Computed values

## Ca4H5(NH)(NH2) (space group C2/m)
r2SCAN results
formation energy: -0.66 eV per atom

## WAl$_6$Sr$_4$O$_{16}$ (space group I-43m)
HSE06 results
calculated band gap: 5.22 eV

## YZr3N4 (space group P63mc)
r2SCAN results
density: 6.83 g/cm³
energy above competing phases: 91 meV/atom
cohesive energy: 6.92 eV/atom
states at Fermi level: 0.27 per eV per atom

## Ti$_4$Ge$_7$TcF$_{32}$ (space group Pm)
r²SCAN+rVV10 results
formation energy: -2.81 eV per atom

## In$_5$Cu$_3$Sb$_2$S$_6$ (space group I-43m)
r2SCAN results
volume: 24.3 Å³ per atom

## Ti$_2$ScO (space group P4/nmm)
r2SCAN results
magnetic moment: 0.00 μB per atom

## Sc$_2$CoCaSbI$_4$ (space group R3m)
r²SCANh results
calculated least direct gap: 1.65 eV
calculated band gap with spin-orbit coupling: 1.37 eV
density: 4.67 g/cm³
energy above competing phases: 39 meV/atom

## InTlCl$_2$(100) surface (space group P2$_1$3)
r2SCAN results
ionization energy: 5.15 eV

## Ga$_2$CuMg(111) surface (space group P4/mmm)
r2SCAN results
surface energy: 0.70 J/m²

## HgBa$_2$LiPSF$_2$ (space group P222$_1$)
r2SCAN results
magnetic moment: 0.00 μB per atom

## Sn$_4$Ga$_{20}$TeO$_{40}$(20-1) surface (space group C2/m)
r2SCAN results
ionization energy: 7.26 eV

## Hf5Ir3B (space group P63/mcm), (10-12) surface
PBEsol results
surface energy: 2.03 J/m²

## Al$_4$MnNiO$_9$ (space group Cc)
r²SCAN+U results
remark: the magnetic order is undecided
magnetic moment: 0.07 μB per atom

## Zr$_3$Y$_2$KN$_6$ (space group P-3m1)
r²SCAN+rVV10 results
shear modulus: 102 GPa
Young's modulus: 253 GPa

## Nb$_2$HgBa$_3$O$_9$(01-12) surface (space group P-3m1)
r2SCAN results
surface energy: 0.80 J/m²

## tungstic oxide (space group R3)
r2SCAN results
density: 5.67 g/cm³
cohesive energy: 6.41 eV/atom
expt.: WO3 (P21/c): cohesive energy 2439.8 kJ/mol (enthalpy of atomisation at 298.15 K); WO3 (α): density 7.29 g/cm³ (theoretical (fully dense) density)

## actinium(III) oxide (space group P-3m1), spin polarisation off
r2SCAN results
density: 9.09 g/cm³
cohesive energy: 6.71 eV/atom
expt.: Ac2O3 (hexagonal, P-3m1): density 9.19 g/cm³ (293 K)

## BaC2 (space group R-3m)
HSE06+D3 results
calculated band gap: 2.50 eV

## TlBiO3 (space group R-3), (0001) surface
r²SCAN+rVV10 results
ionization energy: 5.77 eV

## SnNiTeO$_6$ (space group P-31c)
HSE06 results
remark: the magnetic order is undecided
magnetic moment: 0.00 μB per atom

## Pa$_4$Lu$_3$LaO$_{16}$ (space group P-4m2)
HSE06 results
magnetic moment: 0.00 μB per atom

## GaNa$_3$As$_2$ (space group Ibam)
r2SCAN results
volume: 24.4 Å³ per atom

## RuTiBiO$_6$(0001) surface (space group P312)
band alignment (HSE06, as a correction to r²SCAN+rVV10) results
limiting barrier from CdTe by HSE06: -0.61 eV
barrier for holes from CdTe by HSE06 at the most stable face: -0.61 eV
barrier for electrons from CdTe by HSE06 at the most stable face: 0.39 eV

## Mg$_4$PoSe$_3$ (space group R3m)
r²SCAN+rVV10 results
magnetic moment: 0.00 μB per atom

## cuprous sulfide (space group P6$_3$/mmc)
HSE06+D3 results
formation energy: -0.13 eV per atom
expt.: formation enthalpy -19 kcal/mol (II, 298 K)

## diiron arsenide(111) surface (space group Amm2)
r2SCAN results
surface energy: 0.67 J/m²

## Be$_2$Zn$_2$CdS$_5$ (space group P1), $\mathrm{P_{S}}$
the study of a defect (r²SCAN+rVV10, against HSE06's band edges, with one trapped carrier's self-interaction removed) results
defect's formation energy in mid-gap, under the growth that favours it: 0.75 eV

## RbInHfO4 (space group P21/m)
r2SCAN results
magnetic moment: 0.00 μB per atom

## InZr2N2 (space group P4/nmm)
r2SCAN results
density: 7.02 g/cm³
energy above competing phases: 141 meV/atom
cohesive energy: 6.09 eV/atom
states at Fermi level: 0.29 per eV per atom

## Nb$_2$CrO$_3$ (space group P4/mmm)
r2SCAN results
magnetic moment: 0.00 μB per atom

## tantalum monocarbide (space group P6$_3$/mmc)
r2SCAN results
formation energy: -0.66 eV per atom
expt.: TaC (Fm-3m): formation enthalpy -34.1 kcal/mol (298.15 K)

## WSn$_2$O$_5$ (space group C2/m)
HSE06 results
volume: 17.4 Å³ per atom